zinc and titanium co-doped AlN, hexagonal BN-like polymorph with planarity enforced, 8.33% and 8.33% of cation sites respectively, pinned to the wurtzite polymorph's (0001) surface mesh, biaxial in-plane strain of 0%, cation disorder from a single Al40Zn4Ti4N48 SQS; DFT (PBEsol) (remark: not checked against measurements); film energy relative to the wurtzite-type film: 318.3 meV per formula unit
zinc and hafnium co-doped GaN, hexagonal BN-like polymorph with planarity enforced, 8.33% and 8.33% of cation sites respectively, pinned to the wurtzite polymorph's (0001) surface mesh, biaxial in-plane strain of 0%, cation disorder from a single Ga40Zn4Hf4N48 SQS; DFT (PBEsol) (remark: not checked against measurements); film energy relative to the wurtzite-type film: 428.3 meV per formula unit
layered hexagonal (held flat) AlN with Mg on 8.33% of the cation sites and Zr on 8.33% of the cation sites, clamped to the wurtzite phase's (0001) plane at -1% biaxial strain, one quasi-random Al40Mg4Zr4N48 cell; r²SCAN+rVV10 (remark: not checked against measurements); film energy relative to the wurtzite-type film: 395.3 meV per formula unit
zinc and silicon co-doped GaN, hexagonal BN-like polymorph with planarity enforced, 8.33% and 8.33% of cation sites respectively, pinned to the wurtzite polymorph's (0001) surface mesh, biaxial in-plane strain of -2%, cation disorder from a single Ga40Zn4Si4N48 SQS; r2SCAN meta-GGA (remark: not checked against measurements); film energy relative to the wurtzite-type film: 634.6 meV per formula unit
magnesium and silicon co-doped AlN, hexagonal BN-like polymorph with planarity enforced, 16.7% and 16.7% of cation sites respectively, pinned to the wurtzite polymorph's (0001) surface mesh, biaxial in-plane strain of -1%, cation disorder from a single Al32Mg8Si8N48 SQS; DFT (PBEsol) (remark: not checked against measurements); film energy relative to the wurtzite-type film: 466.8 meV per formula unit
held-flat layered hexagonal AlN with O on the anion sublattice (6.25% of sites) and compensating vacancies on the cation sublattice (2.08% of sites), clamped to the wurtzite phase's (0001) plane at -3% biaxial strain, Al47N45O3 cell; HSE06 on r²SCAN+rVV10 geometries (remark: not checked against measurements); film energy relative to the wurtzite-type film: 650.1 meV per formula unit
magnesium and hafnium co-doped AlN, hexagonal BN-like polymorph with planarity enforced, 8.33% and 8.33% of cation sites respectively, pinned to the wurtzite polymorph's (0001) surface mesh, biaxial in-plane strain of -3%, cation disorder from a single Al40Mg4Hf4N48 SQS; HSE06 on r²SCAN+rVV10 geometries (remark: not checked against measurements); film energy relative to the wurtzite-type film: 556.9 meV per formula unit
layered hexagonal AlN, held flat, with Si substituted on 6.25% of cation sites and 2.08% of cation sites left vacant for charge compensation, pinned to the wurtzite polymorph's (0001) surface mesh, biaxial in-plane strain of -2%, cation disorder from a single Al44Si3N48 SQS; r²SCAN+rVV10 (remark: not checked against measurements); film energy relative to the wurtzite-type film: 557.7 meV per formula unit
layered hexagonal (held flat) GaN with Zn on 8.33% of the cation sites and Zr on 8.33% of the cation sites, clamped to the wurtzite phase's (0001) plane at -2% biaxial strain, one quasi-random Ga40Zn4Zr4N48 cell; r2SCAN meta-GGA (remark: not checked against measurements); film energy relative to the wurtzite-type film: 536.4 meV per formula unit
calcium and titanium co-doped GaN, hexagonal BN-like polymorph with planarity enforced, 16.7% and 16.7% of cation sites respectively, pinned to the wurtzite polymorph's (0001) surface mesh, biaxial in-plane strain of +2%, cation disorder from a single Ga32Ca8Ti8N48 SQS; DFT (PBEsol) (remark: not checked against measurements); film energy relative to the wurtzite-type film: 261.8 meV per formula unit